Simulation summary

optB86b-vdW run on D022 VNi3 finished: V spin moment = 0.00 μ_B, Ni spin moment = 0.00 μ_B
BEEF-vdW run on VAu2 (Cmcm, orthorhombic) finished: V spin moment = 2.24 μ_B